Calculated properties

Ag4Cu3 (100) (space group I4mm, #107), thickness t = 4.2 Å; LDA (remark: doubtful: it includes the strain energy of another functional's geometry); surface energy 1.81 J m⁻²
Zr2MnRh (110) (space group P4/mmm, #123), thickness t = 11.3 Å; HISS (remark: doubtful: it includes the strain energy of another functional's geometry); surface energy 1.41 J m⁻²
YPd3Au4 (100) (space group I4/mmm, #139), thickness t = 4.1 Å; r²SCAN; surface energy 1.26 J m⁻²
MnRh2Ga (110) (space group Fm-3m, #225), thickness t = 10.6 Å; HSE06 (remark: doubtful: it includes the strain energy of another functional's geometry); surface energy 1.87 J m⁻²
AuIn2Sn2Sb (11-20) (space group R-3m, #166), thickness t = 10.7 Å; PET-OMAD-S (machine-learned potential); surface energy 0.34 J m⁻²
Hf2Ir (space group I4/mmm), (100) surface, 6.5 Å film; LDA (remark: doubtful: it includes the strain energy of another functional's geometry); surface energy 3.02 J m⁻²
LaCuCoP2 (100) (space group I-4m2, #119), thickness t = 5.9 Å; r²SCAN (remark: doubtful); surface energy 1.26 J m⁻²
ZrMo2SiC4 (11-20) (space group P3m1, #156), thickness t = 6.8 Å; AM05 (remark: doubtful: it includes the strain energy of another functional's geometry); surface energy 2.21 J m⁻²
La4CSe3 (010) (space group P2/c, #13), thickness t = 8.4 Å; MS-PBEl (remark: doubtful: it includes the strain energy of another functional's geometry); surface energy 0.62 J m⁻²
SrPt2CuSi2 (10-10) (space group P-3m1, #164), thickness t = 14.4 Å; r2SCAN+SOC (remark: doubtful: it includes the strain energy of another functional's geometry); surface energy 1.65 J m⁻²
BeCN2 (100) (space group I-4m2, #119), thickness t = 14.8 Å; HSE06; surface energy 0.41 J m⁻²
SrMgZn2F8 (010) (space group Cmmm, #65), thickness t = 10.6 Å; HSE06; surface energy 0.39 J m⁻²
NbAu4 (110) (space group I4/m, #87), thickness t = 9.0 Å; PBEsol; surface energy 1.31 J m⁻²
YNbN2 (100) (space group Pnma, #62), thickness t = 5.6 Å; AM05 (remark: doubtful: it includes the strain energy of another functional's geometry); surface energy 2.63 J m⁻²
GaAl2As3 (11-20) (space group P3m1, #156), thickness t = 4.0 Å; r²SCAN; surface energy 0.65 J m⁻²
AgCuAl (010) (space group P2_1/m, #11), thickness t = 8.8 Å; PBEsol; surface energy 1.12 J m⁻²